First-principles data

MgLa2Zn4In3 (space group C222), Cd substituting for In (4-fold site), 1 in 9; r2SCAN meta-GGA; substitution energy: 0.57 eV
A15 V3Au (space group Pm-3n), Lu substituting for Au, 1 in 8; rMS-RPBEl; mean density of states in a window of roughly ±0.4 eV centred on EF: 1.309 states/eV per atom
NbIr3 (space group Pm-3m), Ti substituting for Ir, 1 in 24; HSE06 hybrid DFT (remark: doubtful: it includes the strain energy of another functional's geometry); substitution energy: 0.37 eV
Ni2VSi3 (space group P-4m2), substitutional Bi on the Si site (site 1 of 3), doped with 16.7% bismuth; GGA-PBEsol; spin polarization near the Fermi level: 22.80 %; total spin magnetic moment of the cell: 1.52 μ_B; largest single-site spin moment (m_max): 0.632 μ_B